We ran r2SCAN+rVV10 on amorphous Te-Se-Sn (15 at.% Se and 10 at.% Sn, balance Te) (remark: a learned potential made the glass) and found that its density is 5.661 g/cm3, its Young's modulus E is 19.7 GPa, its average atomic coordination is 2.43, its average bond length is 2.809 Å and its formation energy relative to the pure elements is 0.0286 eV/atom.
We ran r²SCAN on amorphous Si-Mg-B-O (cation ratio Si:Mg:B = 77:16:7) (remark: a learned potential made the glass) and found that its static dielectric constant is 4.72.
We ran r2SCAN+rVV10 on amorphous Te-Ge-Se (34 at.% Ge and 22 at.% Se, balance Te) (remark: a learned potential made the glass) and found that its density is 5.030 g/cm3, its Young's modulus E is 21.1 GPa, its average atomic coordination is 2.71, its average bond length is 2.568 Å and its formation energy relative to the pure elements is -0.0329 eV/atom.
We ran r2SCAN with HSE06's shift on amorphous Si0.353B0.176N0.471:H (15 at.% H, density 2.541 g/cm³) (remark: a learned potential made the glass; this method failed a lab check: refractive index) and found that its optical constant n at 633 nm is 2.273.